Crystal & Symmetry & Case & Theory & Mean atomic volume [Å³ per atom] \\
\hline
orthorhombic Ir$_2$Rh$_4$Al$_3$Ga$_3$ & #47 & +1.6% axial strain in the [100] direction & r2SCAN & 13.5 \\